{"formula": "the reaction BH2F* → BH2* + F* on Pt(111)", "xc": "harmonic transition-state theory on RPBE//rev-vdW-DF2", "remark": "only an estimate, as no saddle converged; a reactant or product has no intact minimum", "log10 of the reverse rate constant in s⁻¹ at 300 °C, per site at unit coverages": 13.1}
{"formula": "hydroxylated α-Al2O3(0001) surface with 15.3 bridging OH groups per nm²", "case": "ordered monolayer of the aminosilane C15H33NSi (O-H* + R-SiMe2(NMe2) → O-SiMe2R* + HNMe2, R = undec-10-enyl), molecular coverage 2.56 nm⁻², 2 per periodic cell", "xc": "rev-vdW-DF2", "remark": "this kind of calculation missed its lab check", "monolayer thickness (top atom of the uncoated surface to top atom of the molecules, excluding H) [Å]": 10.0}
{"formula": "AlH(CH3)2 adsorbed on RuAl(110) exposing both Al and Ru atoms", "xc": "optB88-vdW//rev-vdW-DF2", "remark": "the same calculation in rev-vdW-DF2 missed its lab check on binding energies; some starts fell apart, so it may be short-lived", "Gibbs adsorption energy within the harmonic approximation at 200 °C and 10 Pa [eV]": -1.33, "Gibbs adsorption energy within the harmonic approximation at 300 °C and 10 Pa [eV]": -1.06, "Gibbs adsorption energy within the harmonic approximation at 400 °C and 10 Pa [eV]": -0.79}
{"formula": "monoclinic HfO2(-111) hydroxylated to 2.3 terminal OH/nm² and 2.3 bridging OH/nm²", "case": "reaction OH* + HCOOH → O2CH* + H2O (surface group's replacement), 1.31 nm² surface cell", "xc": "RPBE//r²SCAN+rVV10", "remark": "not checked against measurements", "reaction energy with reactants and products at infinite separation [eV]": -0.37, "energy of the separated products relative to the separated reactants for the best site identified [eV]": -0.61, "energy of the adsorbed products relative to the separated reactants, prior to desorption [eV]": -0.92, "ΔE_des (gaseous product) [eV]": 0.55}
{"formula": "isolated slab with 6 metal-atom layers built from bulk P21/c Hf0.5Zr0.5O2 in the (111) orientation", "case": "alternating Hf and Zr planes, bare slab, 1 Sr replacing Hf plus 1 O vacancy per 49 Å² in-plane cell, dopants in the topmost cation layer", "xc": "LDA on r²SCAN+rVV10 geometries", "remark": "the same calculation in r2SCAN+rVV10 missed its lab check", "segregation energy from the film center, negative if favorable [eV per Sr]": -2.064}
{"formula": "BH3 adsorbed on Ir(211) precovered with 3.7 B per nm²", "case": "1.09 nm² cell", "xc": "r²SCAN+rVV10//rev-vdW-DF2", "remark": "the same calculation in rev-vdW-DF2 missed its lab check on clean surfaces; a bond is so stretched that an adsorbate may be little more than its pieces; an adsorbed state may be short-lived", "adsorption energy (negative values indicate binding) [eV]": -3.41}
{"formula": "Cu on Si's site with added H near the interface of SiO2 on Si(001)", "case": "3.6 Å into the Si from interface 1", "xc": "HSE", "remark": "one site in one model", "total spin magnetic moment (q = -2) [Bohr magnetons]": 0.00}
{"formula": "the aqueous cleavage of the Y-O bond of Y(OH)F(H2O)-OY(OH)2(H2O) (a cluster model of Y2O3) by HF with H3O⁺", "case": "3 further explicit waters, etchant at 1 mol/L, its parts already together, a path on which the metal first binds the new group", "xc": "r²SCAN-D4/SMD//B3LYP-D4", "remark": "this method missed its lab check; the metal has fewer neighbors than in many solids, so may react far more easily than its film; the metal may hold too few waters; ωB97M-V's barriers on metals are below measured ones; forms with a further bridge, which can be much lower, were left out", "Gibbs energy of activation at 25 °C taken as the largest increase from the reactants or any preceding minimum [kJ/mol]": 37.7, "decadic logarithm of the Eyring–Polanyi rate per bond in s⁻¹ at 25 °C with the pre-formed etchant complex at 1 mol dm⁻³": 6.2}
{"formula": "amorphous SiO2 surface carrying 4.1 × 10¹⁴ OH/cm²", "case": "band of the N-C stretch of CH2 bonded to C and N (mixed with the N-C stretch of CH3 bonded to N; the higher in wavenumber of 2 such; one mode per cell) at the reacting site before the step (O)2Hf(NEtMe)2* + H2O → (O)2Hf(NEtMe)(OH)* + HNEtMe (earlier: Hf(NEtMe)4 binds at O-H and loses NEtMe as HNEtMe, then the grafted group loses NEtMe as HNEtMe to another O-H), 1.5 nm² supercell", "xc": "r²SCAN+rVV10", "remark": "one small patch, and a learned potential made the glass", "avg. bond length (stretching bonds) [Å]": 1.464, "longitudinal interatomic force constant (Cartesian IFC) of the bond [eV/Å²]": 17.8, "contribution of the assigned motion to the band [%]": 33}
{"formula": "cubic perovskite strontium titanate", "case": "vanadium replacing Sr", "xc": "HSE", "shortest V–O bond length, q = 0 [Å]": 2.02, "off-centre displacement of the V atom at charge 0 [Å]": 0.91}
{"formula": "4H-SiC", "sg": "P63mc", "case": "As on Si's site next to B on C's site, on the quasi-cubic site of C and the quasi-cubic site of Si, net spin 1 μB at charge +1 and 0 μB at charge 0", "xc": "HISS", "total mass-weighted distortion ΔQ (+1/0) [amu^½ Å]": 0.86, "largest atomic displacement between the +1 and 0 charge states [Å]": 0.07}
{"formula": "rutile tin dioxide", "case": "Mn_Sn center, N↑ − N↓ equivalent to 3 μB at q = 0 and 4 μB at q = -1", "xc": "HSE06 + one-dimensional multiphonon theory", "remark": "the carrier changes its orbital on the way; such values missed their lab check badly, and real capture can be far faster", "direct nonradiative multiphonon electron capture cross section at T = 300 K, initial charge state 0 [cm²]": 1.2e-16, "direct nonradiative multiphonon electron capture cross section at T = 150 K, initial charge state 0 [cm²]": 7.9e-17, "direct nonradiative multiphonon electron capture cross section at T = 450 K, initial charge state 0 [cm²]": 1.7e-16, "electron capture coefficient C_n at 300 K by direct multiphonon capture, initial charge state 0 [cm³/s]": 2.9e-09, "thermal activation energy of σ_n near 300 K, electron capture at q = 0 [eV]": 0.02}
{"formula": "reaction of NiHCl with H2 to form NiH2 and HCl in the gas phase", "xc": "ωB97X-D3(BJ)", "remark": "a ground state's spin is unsure", "change in entropy from reactants to products at 298 K and 1 bar [J/(mol K)]": 12.0, "ΔZPVE from reactants to products [kJ/mol]": 1.0}
{"formula": "wurtzite Al0.86B0.14N(0001) sandwiched between short-circuited N-terminated MoN(0001) electrodes", "case": "MoN of NiAs structure type constrained to the film's in-plane cell, ordered alloy 8 cationic layers thick with minority cations along zigzag chains, one domain, sharp interfaces", "xc": "LDA on r²SCAN+rVV10 geometries", "remark": "not checked against measurements; the electrode is strained by up to 6.4%; an electrode reconstructed; sensitive to spin", "electric field across the film thickness (negative when opposing the polarisation) [MV/cm]": -8.0}
{"formula": "aluminum nitride", "case": "(H_i + Li_Al) complex, charge 0, spin 1/2, about Cs symmetry, nucleus: Al with 4 N at 1.87 to 1.89 Å, 1.89 Å from the atom with the most spin, mean of 2 alike", "xc": "HSE", "²⁷Al quadrupolar coupling constant [MHz]": 3.92, "EFG asymmetry parameter η": 0.89, "Voronoi atomic spin population ρ [electrons]": -0.002, "s-orbital spin population in the atom's PAW sphere [electrons]": -0.003, "atomic p spin population ρ_p (PAW sphere) [electrons]": -0.005, "integrated d spin density inside the atomic PAW sphere [electrons]": 0.004}
{"formula": "CH3CH2CH2CH2 adsorbed on Si-terminated HfSi(210) (axes b < c < a)", "xc": "optB88-vdW//rev-vdW-DF2", "remark": "the same calculation in rev-vdW-DF2 missed its lab check", "formation energy ΔE_f with respect to gaseous CH4 and H2 [eV]": 2.13}
{"formula": "an O vacancy in amorphous In-Ga-Zn oxide (In:Ga:Zn = 5:1:6)", "case": "mean over sites", "xc": "HISS + transition-state theory with r²SCAN prefactors", "remark": "a learned potential made the glass; not checked against measurements; leaves out hops that are too fast for the theory, which lowers the mean", "log10 of the vacancy hop rate (s⁻¹), lowest-barrier hop, charge state +2, 250 °C": 7.2, "log10 of the vacancy hop rate (s⁻¹), lowest-barrier hop, charge state +2, 400 °C": 8.4}
{"formula": "AlAs (F-43m) at 6.25% Si occupancy of the As site (1.4×10²¹ Si atoms per cm³)", "case": "periodic neutral impurities, r2SCAN lattice of the undoped host, spin-orbit coupling neglected", "xc": "r²SCAN", "remark": "not checked against measurements; the mass is rough, as the band is strongly mixed", "band velocity at E_F normalised to the undoped value after correction for band folding by the dopant array": 1.03}
{"formula": "carbon", "sg": "Fd-3m", "case": "(C_i + Al_C) complex, charge -2, spin 1/2, about Cs symmetry, nucleus: C with 4 C at 1.39 to 1.55 Å, 1.39 Å from the atom with the most spin", "xc": "r²SCAN on HSE06 geometries", "remark": "in a test radical the isotropic part was over 25% off the all-electron value", "¹³C isotropic hyperfine parameter a_iso [MHz]": -23.0, "axial component b of the carbon-13 hyperfine tensor (A∥ = a + 2b) [MHz]": -1.56}
{"formula": "ZrO2 (polar orthorhombic, No. 29) doped with Ta on 6.25% of cation sites and N on 3.12% of anion sites", "case": "fully relaxed, one Zr30Ta2O62N2 SQS, uniform shift-across (SA) switching path through Pbcm, O passing through the cation planes", "xc": "r²SCAN+rVV10", "remark": "not checked against measurements", "polarization switching barrier [meV per formula unit]": 129.6, "energy of the switched state relative to the initial state, with the dopant sites unchanged [meV per formula unit]": 6.3, "spontaneous polarization P_s (half the switched charge along c) [μC/cm2]": 66.6}
{"formula": "EtOH adsorbed on bare GaSb(110)", "case": "molecular adsorption, coverage 0.63 nm⁻²", "xc": "r²SCAN+rVV10", "remark": "this method missed its lab check", "E_ads (negative for stable adsorption) [eV]": -0.98}
{"formula": "bare Ni(111)", "case": "ordered monolayer of the phosphonic acid C11H23O3P (R-PO(OH)2 → RPO3H* + ½ H2, R = undec-10-enyl), 4.81 molecules per nm², 1 per cell", "xc": "r²SCAN+rVV10 on rev-vdW-DF2 geometries", "remark": "not checked against measurements; uncertain by about 0.2 μB", "adsorbate-induced shift in the spin moment of the FM slab [μB per molecule]": 0.1}
{"formula": "HfSiO4", "sg": "I41/amd", "case": "vanadium (V, which isn't a vacancy) on Hf's site, charge -2, spin 3/2, about C2v symmetry, nucleus: Hf with 8 O at 2.06 to 2.31 Å, 3.44 Å from the atom with the most spin, mean of 2 alike", "xc": "r²SCAN on HSE06 geometries", "remark": "hardly checked against measurements for such a metal; the isotropic part lacks core polarization", "¹⁷⁷Hf isotropic hyperfine parameter a_iso [MHz]": 1.75, "¹⁷⁷Hf dipolar HFC A_dip (A∥ = A_iso + 2A_dip) [MHz]": 0.10}
{"formula": "beta-Si3N4", "sg": "P63/m", "case": "Hf on Si's site next to P on Si's site, charge 0, spin 1/2, about C1 symmetry, nucleus: Si with 4 N at 1.72 to 1.78 Å, 2.88 Å from the atom with the most spin", "xc": "HSE", "remark": "this charge is never the stable one; the isotropic part lacks core polarization", "²⁹Si A-tensor principal component of least magnitude [MHz]": 1.00, "middle principal silicon-29 HFC value by magnitude [MHz]": 1.31, "largest-magnitude principal component of A(²⁹Si) [MHz]": -29.7}
{"formula": "vanadium aluminum carbide", "sg": "P6_3/mmc", "case": "O at a vacancy trap on the Al sublattice, oxygen with 2 Al and 2 V in its coordination shell", "xc": "PBEsol on rescaled r²SCAN geometries", "remark": "not checked against measurements", "binding energy of interstitial oxygen to the vacancy excluding ZPE (positive for attraction) [eV]": 0.42, "O–vacancy binding energy (relative to interstitial O, positive for attraction, with r2SCAN ZPE correction) [eV]": 0.43}
{"formula": "perovskite SrZrO3 with 2 Er substituting for Zr and 1 O vacancy per 8 formula units", "case": "most stable configuration found, stress-free, Pm symmetry, pseudocubic setting (a ≤ b ≤ c)", "xc": "r²SCAN+rVV10", "remark": "not checked against measurements; the cell is polar, so this may be a frozen ferroelectric's response; includes local shifts around the defects", "point-charge polarization with formal ionic charges [μC/cm2]": 3.0}
{"formula": "ruthenium monosilicide", "sg": "Pm-3m", "case": "Sc diffusing by the vacancy mechanism, substitutional on the Ru site, paired with V_Ru", "xc": "r²SCAN", "net Bader charge of the Sc atom in the transition state [e]": 1.46, "μ(Sc) at the transition state [Bohr magnetons]": 0, "relaxation volume ΔV_rel at the transition state [Å³]": 12.7, "minimum Sc-Si distance at the transition state [Å]": 2.64, "minimum Sc-Ru distance at the transition state [Å]": 2.73}
{"formula": "amorphous gallium zinc oxide with an atomic Ga:Zn ratio of 1:1", "case": "Ga atom (bonded to 4 O; 3.87 Å from the defect) at interstitial H (charge -1; as a hydroxyl; nearest metals Zn at 2.4 Å, Zn at 2.5 Å, Ga at 2.6 Å, Ga at 2.7 Å and Zn at 2.7 Å)", "xc": "r²SCAN", "remark": "such values missed their lab check; a learned potential made the glass; metals trap two of the electrons; includes a lasting rearrangement of the glass", "⁷¹Ga quadrupole coupling constant (C_Q) [MHz]": 20.6, "EFG asymmetry parameter η": 0.86}
{"formula": "HO2⁻-mediated Si–H bond oxidation of the Si model cluster SiH(SiH3)2–H in water", "case": "1 M etchant, +4 explicit H2O, multi-step oxidation", "xc": "DLPNO-CCSD(T)/CBS//B3LYP-D4 plus ωB97M-V/SMD solvation", "remark": "this method missed its lab check", "G(reactant complex) − G(separated reactants) at 25 °C [kJ/mol]": 18.6, "ΔG of TS1 for Si-O bond formation at 25 °C with respect to the separate reactants [kJ/mol]": 39.4, "Gibbs free energy change for forming the intermediate adduct from the separated reactants at 25 °C [kJ/mol]": 29.1, "Gibbs energy at 25 °C of the 2nd TS (forming bond H–O, breaking bonds Si–H and O–O) minus that of the separated reactants [kJ/mol]": 71.1, "ΔG_PC relative to isolated reactants (T = 25 °C) [kJ/mol]": -420.6}
{"formula": "NiCl2 (10-14) surface", "case": "reaction Ni(NH2)* + Cl* + NH3(g) → Ni(NH2)2* + HCl(g) at a top Ni atom (originally bonded to 5 Cl), surface unit cell of 1.44 nm²", "xc": "rev-vdW-DF2//r²SCAN+rVV10", "remark": "not checked against measurements; its electronic state is in doubt", "reaction energy of the ligand uptake step [eV]": 0.78}
{"formula": "CaF2(111)", "case": "reaction Ca* + F* + Si(CH3)3(OCH3)(g) → Ca(OCH3)* + SiF(CH3)3(g) at a top Ca atom (originally bonded to 7 F), 1.52 nm² cell", "xc": "HSE06-D3(BJ)//r²SCAN+rVV10", "remark": "not checked against measurements", "reaction energy of the ligand uptake step [eV]": 0.20}
{"formula": "near-interfacial V_O defect with one H atom added, a-HfO2 on a-InGaZnO4", "case": "within non-crystalline InGaZnO4, 6.3 Å from interface no. 1", "xc": "HSE", "remark": "one site in one model; the passivant doesn't stay bonded at the defect; its depth differs with its charge; not checked against measurements", "energy required to remove the H atom to a free neutral atom at fixed defect charge +1 [eV]": 3.92}